Calculated properties

When Re2P (Pnma) (r2SCAN structure, axes b < a < c) is calculated with PBEsol + Boltzmann transport with a constant mean free path (remark: the same calculation in r2SCAN missed its lab check), the apparent carrier density 1/(e·abs(⟨RH⟩)) at 295 K is 7.90 ×10²² cm⁻³ and the μH/λ at 295 K (mean free path λ in nm) is 0.612 cm² V⁻¹ s⁻¹.
We ran LAK + Boltzmann transport with a constant mean free path on LiNi2Si (Fm-3m, #225) (r2SCAN structure) (remark: the same calculation in r2SCAN missed its lab check) and found that its apparent carrier density 1/(e·abs(⟨RH⟩)) at 295 K is 53.7 ×10²² cm⁻³ and its μH/λ at 295 K (mean free path λ in nm) is 0.182 cm² V⁻¹ s⁻¹.
We ran LAK + Boltzmann transport with a constant mean free path on B33 ZrNi (Cmcm) (r2SCAN structure, axes a < c < b) (remark: the same calculation in r2SCAN missed its lab check; the lattice has imaginary phonons at 295 K in one or more functionals) and found that its apparent carrier density 1/(e·abs(⟨RH⟩)) at 295 K is 9.65 ×10²² cm⁻³ and its μH/λ at 295 K (mean free path λ in nm) is 0.402 cm² V⁻¹ s⁻¹.
When Lu6Ni2Sn (Immm) (r2SCAN structure, axes a < b < c) is calculated with HSE06 + Boltzmann transport with a constant mean free path (remark: the same calculation in r2SCAN missed its lab check), the apparent carrier density 1/(e·abs(⟨RH⟩)) at 295 K is 0.587 ×10²² cm⁻³ and the μH/λ at 295 K (mean free path λ in nm) is 1.71 cm² V⁻¹ s⁻¹.
When Pd5SnSi (P4/mmm, #123) (r2SCAN structure) is calculated with r2SCAN with spin–orbit coupling + Boltzmann transport with a constant mean free path (remark: the same calculation in r2SCAN missed its lab check), the apparent carrier density 1/(e·abs(⟨RH⟩)) at 295 K is 1.57 ×10²² cm⁻³ and the μH/λ at 295 K (mean free path λ in nm) is 1.35 cm² V⁻¹ s⁻¹.
When Zr2NiP (P2_1/m, #11) (r2SCAN structure, axes b < a < c) is calculated with HSE06 + Boltzmann transport with a constant mean free path (remark: the same calculation in r2SCAN missed its lab check; so anisotropic that a polycrystal's value can lie far from the mean), the apparent carrier density 1/(e·abs(⟨RH⟩)) at 295 K is 13.0 ×10²² cm⁻³ and the μH/λ at 295 K (mean free path λ in nm) is 0.224 cm² V⁻¹ s⁻¹.
When LaCu2Si2 (I4/mmm, #139) (r2SCAN structure) is calculated with HSE06 + Boltzmann transport with a constant mean free path (remark: the same calculation in r2SCAN missed its lab check), the apparent carrier density 1/(e·abs(⟨RH⟩)) at 295 K is 1.81 ×10²² cm⁻³ and the μH/λ at 295 K (mean free path λ in nm) is 2.26 cm² V⁻¹ s⁻¹.
We ran PBEsol + Boltzmann transport with a constant mean free path on L21 Cu2ScAl (r2SCAN structure) (remark: the same calculation in r2SCAN missed its lab check) and found that its apparent carrier density 1/(e·abs(⟨RH⟩)) at 295 K is 2.35 ×10²² cm⁻³ and its μH/λ at 295 K (mean free path λ in nm) is 2.18 cm² V⁻¹ s⁻¹.
When Chevrel-type CdMo6Se8 (r2SCAN structure) is calculated with HSE06 + Boltzmann transport with a constant mean free path (remark: the same calculation in r2SCAN missed its lab check), the apparent carrier density 1/(e·abs(⟨RH⟩)) at 295 K is 0.740 ×10²² cm⁻³ and the μH/λ at 295 K (mean free path λ in nm) is 1.45 cm² V⁻¹ s⁻¹.
We ran HSE06 + Boltzmann transport with a constant mean free path on TaMoN (P4/nmm) (r2SCAN structure) (remark: the same calculation in r2SCAN missed its lab check; the lattice has imaginary phonons at 295 K in one or more functionals; so anisotropic that a polycrystal's value can lie far from the mean) and found that its apparent carrier density 1/(e·abs(⟨RH⟩)) at 295 K is 2.28 ×10²² cm⁻³ and its μH/λ at 295 K (mean free path λ in nm) is 2.01 cm² V⁻¹ s⁻¹.
We ran r2SCAN + Boltzmann transport with a constant mean free path on TiP2 (Pnma, #62) (r2SCAN structure, axes b < a < c) (remark: this method missed its lab check; so anisotropic that a polycrystal's value can lie far from the mean) and found that its apparent carrier density 1/(e·abs(⟨RH⟩)) at 295 K is 0.508 ×10²² cm⁻³ and its μH/λ at 295 K (mean free path λ in nm) is 3.12 cm² V⁻¹ s⁻¹.
When Y3WB7 (Cmcm, #63) (r2SCAN structure, axes a < c < b) is calculated with HSE06 + Boltzmann transport with a constant mean free path (remark: the same calculation in r2SCAN missed its lab check), the apparent carrier density 1/(e·abs(⟨RH⟩)) at 295 K is 0.163 ×10²² cm⁻³ and the μH/λ at 295 K (mean free path λ in nm) is 4.91 cm² V⁻¹ s⁻¹.